formula	system	theory	remark	⁷¹Ga QCC (C_Q) [MHz]
amorphous InGaZnO4	Ga atom (bonded to 4 O; 3.37 Å from the defect) (the higher in coupling of 2 such) at interstitial H (charge -1; as a hydroxyl; nearest metals Ga at 2.5 Å, Ga at 2.5 Å, Zn at 2.6 Å, Zn at 3.0 Å and In at 3.3 Å)	LAK on r²SCAN geometries	such values missed their lab check; a learned potential made the glass; it may ionize in a larger cell; metals trap two of the electrons, and in HSE06 such forms are almost never as stable as charge +1; includes a lasting rearrangement of the glass	22.7